Computed values

Within PBE0-D3(BJ)/SMD//B3LYP-D4, the aqueous oxidation of the Si-Si bond of Si(SiH3)(SnH3)(OH)-SiH3 (a cluster model of SiGeSn) by H2O2 (3 further explicit waters, etchant at 1 mol/L, multistep oxidation) (remark: this method missed its lab check; the change with temperature is unreliable) is found to have a log10 of the reaction rate per bond in 1/s from the Eyring equation at 80 °C with 1 M etchant of -3.1. An O atom (bonded to 3 In; 2.68 Å from the defect) at interstitial H (charge -1; as H on metal; nearest metals In at 1.8 Å, In at 1.9 Å, In at 2.1 Å, Zn at 3.1 Å and In at 3.4 Å) in a-InZnO (In:Zn = 5:1) was studied in r²SCAN (remark: such values missed their lab check; a learned potential made the glass; the structure isn't a minimum in HSE06; usually not the lowest form at this charge), where its ¹⁷O C_Q equals 5.24 MHz and its electric field gradient asymmetry parameter equals 0.58. the reaction CH3OH* → CH2OH* + H* on Al/Cu-terminated η2-CuAl(001) (axes b < c < a) was studied in rev-vdW-DF2 (remark: this method missed its lab check), where its activation energy (E_a) relative to the adsorbed reactant state equals 1.49 eV and its transition-state level on the energy profile, with the gas-phase reactant as zero equals 0.51 eV. Within r²SCAN, an O atom (bonded to 4 In and 1 Zn; 3.48 Å from the defect) at interstitial H (charge +1; as a hydroxyl; nearest metals In at 2.6 Å, In at 2.6 Å, In at 2.6 Å, In at 2.7 Å and Zn at 2.8 Å) in a-InZnO (In:Zn = 2:1) (remark: not checked against measurements; a learned potential made the glass; includes a lasting rearrangement of the glass; without the cell's charged background, about 0.2 eV higher per unit of positive charge; with the core hole its sign may differ) is found to have an initial-state ΔBE(O 1s) vs. the O mean in the defect-free film of 0.22 eV and an initial-state chemical shift of the O 1s XPS binding energy from the same atom's defect-free value of 0.15 eV. Within CCSD(T)//ωB97X-D3(BJ), WCl6 + GeH4 → WHCl5 + GeH3Cl (gas-phase ligand exchange) (remark: not checked against measurements) is found to have a H(products) − H(reactants) at 298 K of 13.6 kJ/mol. a Ga dangling bond with three N back-bonds plus an added H atom near the interface between HfO2 and GaN(0001) (0.7 Å inside GaN from interface 1, HfO2/GaN on the (0001) Ga face) was studied in HSE (remark: one site in one model), where its total spin magnetization in charge state 0 equals 0.00 μ_B. Within binary-encounter-Bethe (BEB) theory on G0W0 levels//ωB97X-D3(BJ), gaseous AlMe(OiPr) (name: isopropoxo(methyl)aluminium) (remark: not checked against measurements) is found to have a Maxwellian EII rate coefficient at kT_e = 2 eV of 6.6e-16 m³/s, a Maxwellian EII rate coefficient at kT_e = 3 eV of 4.4e-15 m³/s, a Maxwellian EII rate coefficient at kT_e = 5 eV of 2.5e-14 m³/s and a Maxwellian EII rate coefficient at kT_e = 10 eV of 1.3e-13 m³/s. SiHCl3 adsorbed on Si-terminated CoSi2(111) precovered with 0.7 iPr-dad per nm² (1.49 nm² cell, iPr-dad: 1,4-diisopropyl-1,4-diazabutadiene) was studied in RPBE//rev-vdW-DF2 (remark: the same calculation in rev-vdW-DF2 missed its lab check on clean surfaces; the clean surface's cell may differ in width), where its shift in adsorption energy vs. the clean surface (positive if weaker) equals -0.07 eV. diffusion of the pair of substitutional Si and a vacancy on Al sites along the coincidence interface of Al3Sc(111) with Ti-terminated TiN(111) (matched at 1:4 surface cells, rotated by 0°, TiN strained by -3.4% and -3.4%) was studied in GGA-PBEsol (remark: the same calculation in r2SCAN missed its lab check; an idealized interface), where its energy barrier to migration along [10-1] equals 1.46 eV, its energy barrier to migration along [-12-1] equals 1.46 eV, its excess migration barrier over bulk for the easiest direction equals 0.40 eV and its migration barrier in the easiest direction minus the bulk's, plus the segregation energy equals 0.16 eV. Within PBEsol on HSE06 geometries, Ag on C's site in C (space group Fd-3m) (charge +1, spin 1, about C3v symmetry, nucleus: C with 4 C at 1.51 to 1.56 Å and 1 Ag at 2.50 Å, 1.51 Å from the atom with the most spin, mean of 3 alike) is found to have an isotropic ¹³C hyperfine coupling constant of -5.52 MHz, a dipolar part of the ¹³C hyperfine interaction, (A∥ − A_iso)/2 of 0.62 MHz and an atomic spin population (Voronoi partitioning) of 0.003 electrons. The Mg_B defect in c-BN (M_tot = 1 μ_B at q = 0, M_tot = 0 μ_B at q = -1) was studied in r2SCAN + one-dimensional multiphonon theory with HSE06 coupling (remark: depends on the cell's size; from an extrapolated curve; near or past the s-wave limit, so it only shows fast capture; such values missed their lab check badly, and real capture can be far faster), where its direct multiphonon hole capture cross-section at 300 K, charge state -1 equals 2.1e-13 cm². Within RPBE at r2SCAN's lattice, C on As's site next to Te on As's site in zinc-blende GaAs (space group F-43m) (charge 0, Cs symmetry) is found to have an average C–Ga bond length (4 bonds of the defect C, 64-site supercell, single k-point) of 2.043 Å. The Ir_Ta defect in Ta (space group Im-3m) was studied in r²SCAN, where its partial charge on iridium from Bader analysis equals -1.98 e, its magnetic moment on the Ir atom equals 0 μ_B, its trace of the relaxation volume tensor equals -5.8 Å3 and its closest Ir-Ta contact equals 2.82 Å. Within r2SCAN+rVV10, Cl_Se in free-standing monolayer InSe (remark: such values missed their lab check) is found to have a (+/-) transition level above the valence band of 1.68 eV, a (+/-) transition level below the conduction band of 0.39 eV and an ε(+1/-1) − E_vac of -4.59 eV. Within r2SCAN+rVV10, a surface Ni atom (bonded to 4 Si, and to 2 C of the adsorbate; 0.3 Å above the adsorbate-free surface's top heavy atom) beside intact adsorbed pyrrole on clean NiSi(010) (Pnma setting, b the shortest axis) (coverage 0.89 × 10¹⁴ cm⁻²) (remark: the thin slab distorts; the surface is metastable, as it has a lower form) is found to have a shortest Ni–Si bond length of 2.27 Å, a longest Ni–Si bond length of 2.39 Å, a minimum substrate–adsorbate bond length d(Ni–C) of 2.05 Å and a Ni-C bond length to adsorbate (max) of 2.17 Å. An O atom (bonded to 1 In and 2 Zn; 3.20 Å from the defect) at an O vacancy holding one H (charge -1; as H on metal; the missing O was bonded to 1 Ga and 3 Zn; nearest metals Ga at 1.8 Å, Zn at 1.9 Å, Zn at 2.5 Å, Zn at 2.9 Å and Zn at 3.3 Å) in amorphous In-Ga-Zn oxide (In:Ga:Zn = 2:1:3) was studied in LAK on r2SCAN geometries (remark: such values missed their lab check; a learned potential made the glass; it may ionize in a larger cell; metals trap two of the electrons, and in HSE06 such forms are almost never as stable as charge +1), where its ¹⁷O C_Q equals 5.15 MHz.